Calculated properties

Ru(0001) + 4.0 Cl nm⁻² (terrace), etch step *RuO2Cl + *Cl → RuO2Cl2(g) (the Ru is an adatom, and takes Cl from the terrace), in-plane supercell area: 1.01 nm2 by r2SCAN+rVV10 -> Ru-Cl separation at the saddle point (bond formed in the reaction) 3.21 Å, Ru-Cl interatomic distance at the saddle point, shorter of two bonds the reaction breaks 3.34 Å, Ru–Cl distance at the saddle point, longer of two bonds broken by the reaction 3.42 Å, lower bound on the magnitude of the transition-state imaginary frequency 100 cm-1